Calculations on HfZr₂N₃ in No. 12 (C2/m order) with GGA-PBEsol yield an average DOS within approximately ±0.4 eV of the Fermi level of 0.312 states/eV per atom and a relative energy vs. Immm ordering of -1.614 meV per atom.

With vdW-DF-C09, we obtain for cesium peroxide (CsO) in No. 71 (-1% biaxial strain in the (100) plane) a strain energy of 0.930 meV per atom and a mean in-plane stress σ∥ (positive = tensile) of -0.661 GPa.

With HSE06@PBE, we obtain for an ultrathin sheet of HfSSe (-1% biaxial strain in its plane) an electron affinity χ of 4.7 eV.

Calculations on WSTe in No. 160 (+0.5% biaxial strain in the (0001) plane) with optB88-vdW yield a computed Eg (direct) of 1.365 eV.